Calculations on a surface O atom (bonded to 3 Hf; 3.9 Å below the adsorbate-free surface's top heavy atom) beside reacted HCl (split into Cl (on Hf) and H (on O)) on amorphous HfO2 with 6.7 OH groups/nm² (coverage 0.84 per nm²) with r²SCAN+rVV10 (remark: one small patch, and a learned potential made the glass; other products may be lower) yield a minimum O–Hf bond length of 2.00 Å and a longest O–Hf bond of 2.17 Å.